| compound | symmetry | theory | Ru-site bond length averaged over the 9 nearest neighbours [Å] |
|---|---|---|---|
| Hf₂RuGe | P2₁/m | r²SCAN | 2.755 |